CuCrHfSe4 (space group P2/m) (+2% uniaxial strain along [001]) was studied in HSE06, where its maximum spin magnetic moment on a single atom equals 3.113 μ_B.